Computed values

According to PBE0, the vacancy-In pair (V<sub>O</sub>–In<sub>Hf</sub>) in monoclinic HfO<sub>2</sub> has a binding energy (positive if they attract) (In_Hf(0) + v_O(+2) → In_Hf–v_O(+2)) of 0.69 eV, a binding energy (positive if they attract) (In_Hf(-1) + v_O(+2) → In_Hf–v_O(+1)) of 1.05 eV, a binding energy (positive if they attract) (In_Hf(-1) + v_O(0) → In_Hf–v_O(-1)) of 1.65 eV, a binding energy (positive if they attract) (In_Hf(-1) + v_O(-1) → In_Hf–v_O(-2)) of 1.51 eV and a binding energy (positive if they attract) (In_Hf(-1) + v_O(-2) → In_Hf–v_O(-3)) of 1.48 eV.
According to HSE06, F on O's site next to Ge on Al's site in alpha-Al2O3 (R-3c) has a binding energy (positive if they attract) (Fermi level at the valence band's top) of -0.63 eV, a binding energy (positive if they attract) (Fermi level at mid-gap) of -0.63 eV and a binding energy (positive if they attract) (between neutral defects) of 4.15 eV.
At the HSE06 level, C on O's site next to Hf on Zr's site in monoclinic ZrO2 (P21/c) (remark: C_O–Hf_Zr(+6) may not be converged; C_O(+6) may not be converged) shows a binding energy (positive if they attract) (Fermi level at the host's own trapped hole's level) of 0.04 eV.
According to HSE06, C on O's site next to interstitial K in α-quartz SiO2 (P3221) (remark: C_O–K_i(+3) may not be converged; the host may rearrange around C_O–K_i(+3)) has a binding energy (positive if they attract) (C_O(+2) + K_i(+1) → C_O–K_i(+3)) of -1.11 eV.